{"formula": "Ti3B4", "sg": "Immm", "case": "(100)-oriented surface, 6.0 Å film", "xc": "MS-PBEl", "average DOS within approximately ±0.2 eV of the Fermi level [states/eV per atom]": 0.526}
{"formula": "WTaS3Se", "sg": "Pm", "case": "sheet, 1 layer", "xc": "DFT-LDA", "average DOS within approximately ±0.2 eV of the Fermi level [states/eV per atom]": 0.408}
{"formula": "Pd6BBi2", "sg": "Fm-3m", "case": "(111)-oriented surface, 14.5 Å film", "xc": "DFT (PBEsol)", "remark": "doubtful", "average DOS within approximately ±0.2 eV of the Fermi level [states/eV per atom]": 0.558}
{"formula": "PtLaBN", "sg": "P4/nmm", "xc": "DFT (PBEsol)", "average DOS within approximately ±0.2 eV of the Fermi level [states/eV per atom]": 0.309, "modulus of rigidity (Hill average) [GPa]": 87.17, "Young's modulus E in the Hill approximation [GPa]": 226.0, "C11 [GPa]": 266.6, "C12 [GPa]": 166.3, "C13 [GPa]": 109.3}
{"formula": "Pd7InSb2As2", "sg": "C2/m", "case": "(100) surface, 8.1 Å film", "xc": "r2SCAN meta-GGA", "average DOS within approximately ±0.2 eV of the Fermi level [states/eV per atom]": 0.366}
{"formula": "ZnMo2", "case": "(10-10) film, about 12 Å thick ({211} on the underlying cubic axes), with Nb for the outermost Mo", "xc": "r2SCAN meta-GGA", "average DOS within approximately ±0.2 eV of the Fermi level [states/eV per atom]": 0.569, "spin polarization around the Fermi energy [%]": 19.77, "highest spin magnetic moment among all atomic sites [Bohr magnetons]": 0.235}
{"formula": "VTi2Si3", "sg": "Amm2", "case": "(010)-oriented surface, 5.6 Å film", "xc": "TASK", "average DOS within approximately ±0.2 eV of the Fermi level [states/eV per atom]": 0.577}
{"formula": "Ni4Co3Fe2", "sg": "C2/m", "xc": "DFT (PBEsol)", "average DOS within approximately ±0.2 eV of the Fermi level [states/eV per atom]": 0.998, "spin polarization around the Fermi energy [%]": -65.08, "modulus of rigidity (Hill average) [GPa]": 97.91, "Young's modulus E in the Hill approximation [GPa]": 256.7, "highest spin magnetic moment among all atomic sites [Bohr magnetons]": 2.625, "polycrystalline Poisson's ratio ν (Hill average)": 0.311}
{"formula": "YCa3", "sg": "P4/nmm", "case": "(110)-oriented surface, 8.0 Å film", "xc": "r²SCAN+SOC", "average DOS within approximately ±0.2 eV of the Fermi level [states/eV per atom]": 1.226}
{"formula": "YMn2B2", "sg": "I4/mmm", "xc": "rVV10", "average DOS within approximately ±0.2 eV of the Fermi level [states/eV per atom]": 0.627, "spin polarization around the Fermi energy [%]": 33.88, "highest spin magnetic moment among all atomic sites [Bohr magnetons]": 0.831}
{"formula": "ScLa2Ge2", "case": "(100) film, about 8 Å thick (on the ordered crystal's own axes), with Y for the outermost La", "xc": "DFT (PBEsol)", "average DOS within approximately ±0.2 eV of the Fermi level [states/eV per atom]": 1.259}
{"formula": "ZrTa2C", "sg": "Cmmm", "case": "(100) surface, 7.2 Å film", "xc": "HSE06 hybrid DFT", "average DOS within approximately ±0.2 eV of the Fermi level [states/eV per atom]": 0.468}
{"formula": "NbTa2", "case": "(10-10) film, about 12 Å thick ({211} on the underlying cubic axes)", "xc": "SCAN+rVV10", "average DOS within approximately ±0.2 eV of the Fermi level [states/eV per atom]": 1.392}
{"formula": "Al2ZnNi3", "sg": "P4/mmm", "xc": "DFT-LDA", "average DOS within approximately ±0.2 eV of the Fermi level [states/eV per atom]": 0.462}
{"formula": "Co2Pt2Cu", "sg": "Imm2", "case": "(110) surface, 6.4 Å film", "xc": "r2SCAN meta-GGA", "average DOS within approximately ±0.2 eV of the Fermi level [states/eV per atom]": 0.743, "spin polarization around the Fermi energy [%]": -53.66, "highest spin magnetic moment among all atomic sites [Bohr magnetons]": 2.174}
{"formula": "Pd8Fe2Cr", "sg": "C2/m", "case": "(001)-oriented surface, 11.6 Å film", "xc": "r²SCAN+rVV10", "remark": "not the ground state", "average DOS within approximately ±0.2 eV of the Fermi level [states/eV per atom]": 0.798, "spin polarization around the Fermi energy [%]": -6.46, "highest spin magnetic moment among all atomic sites [Bohr magnetons]": 3.603}
{"formula": "In2ZnMg3", "sg": "P4/mmm", "case": "(110)-oriented surface, 8.9 Å film", "xc": "r2SCAN meta-GGA", "average DOS within approximately ±0.2 eV of the Fermi level [states/eV per atom]": 0.402}
{"formula": "TiTaIn2", "sg": "P4/mmm", "case": "(110) surface, 4.1 Å film", "xc": "r2SCAN meta-GGA", "average DOS within approximately ±0.2 eV of the Fermi level [states/eV per atom]": 1.028}
{"formula": "CaGa2Al", "sg": "Pnma", "case": "(001) surface, 5.6 Å film", "xc": "r2SCAN meta-GGA", "average DOS within approximately ±0.2 eV of the Fermi level [states/eV per atom]": 0.319}
{"formula": "Sc6PdSi2", "sg": "P-62m", "case": "(10-10) surface, 6.3 Å film", "xc": "HSE06 hybrid DFT", "average DOS within approximately ±0.2 eV of the Fermi level [states/eV per atom]": 0.593}
{"formula": "Pt2Fe", "sg": "I4/mmm", "case": "(101)-oriented surface, 13.2 Å film", "xc": "DFT (PBEsol)", "average DOS within approximately ±0.2 eV of the Fermi level [states/eV per atom]": 0.820, "spin polarization around the Fermi energy [%]": -25.14, "highest spin magnetic moment among all atomic sites [Bohr magnetons]": 3.129}
{"formula": "ScPdAuZn", "sg": "F-43m", "case": "(110) surface, 13.5 Å film", "xc": "r2SCAN meta-GGA", "average DOS within approximately ±0.2 eV of the Fermi level [states/eV per atom]": 0.500}
{"formula": "NiTaSi", "sg": "P-62m", "case": "(10-10)-oriented surface, 21.2 Å film", "xc": "r2SCAN meta-GGA", "average DOS within approximately ±0.2 eV of the Fermi level [states/eV per atom]": 0.685}
{"formula": "Hf5Te4", "sg": "I4/m", "xc": "HSE03", "average DOS within approximately ±0.2 eV of the Fermi level [states/eV per atom]": 0.520}
{"formula": "Pt4AgCu5", "sg": "P4/mmm", "case": "(101) surface, 5.4 Å film", "xc": "optPBE-vdW", "average DOS within approximately ±0.2 eV of the Fermi level [states/eV per atom]": 0.859}
{"formula": "Pt3Ti2", "sg": "Cmcm", "case": "(001)-oriented surface, 4.6 Å film", "xc": "r²SCAN+SOC", "average DOS within approximately ±0.2 eV of the Fermi level [states/eV per atom]": 0.704}
{"formula": "MnCo2Al3", "sg": "P4/mmm", "case": "(110) surface, 6.0 Å film", "xc": "r2SCAN meta-GGA", "average DOS within approximately ±0.2 eV of the Fermi level [states/eV per atom]": 0.511, "spin polarization around the Fermi energy [%]": -27.72, "highest spin magnetic moment among all atomic sites [Bohr magnetons]": 3.807}
{"formula": "AlAu4", "sg": "Cmmm", "case": "(010)-oriented surface, 9.7 Å film", "xc": "HSE06 hybrid DFT", "average DOS within approximately ±0.2 eV of the Fermi level [states/eV per atom]": 0.282}
{"formula": "NbTi2Ge2", "sg": "P4/mbm", "case": "(100)-oriented surface, 10.2 Å film", "xc": "r2SCAN meta-GGA", "average DOS within approximately ±0.2 eV of the Fermi level [states/eV per atom]": 0.769}
{"formula": "Ni3PtFe4", "sg": "R3m", "xc": "r2SCAN meta-GGA", "average DOS within approximately ±0.2 eV of the Fermi level [states/eV per atom]": 0.996, "spin polarization around the Fermi energy [%]": -71.16, "highest spin magnetic moment among all atomic sites [Bohr magnetons]": 3.039}
{"formula": "Nb5Ru6Pt", "sg": "Immm", "case": "(001) surface, 12.7 Å film", "xc": "HISS", "average DOS within approximately ±0.2 eV of the Fermi level [states/eV per atom]": 0.496}
{"formula": "AlCuFe", "sg": "P4/nmm", "case": "(100)-oriented surface, 4.4 Å film", "xc": "DFT (PBEsol)", "average DOS within approximately ±0.2 eV of the Fermi level [states/eV per atom]": 0.788, "spin polarization around the Fermi energy [%]": -35.03, "highest spin magnetic moment among all atomic sites [Bohr magnetons]": 2.705}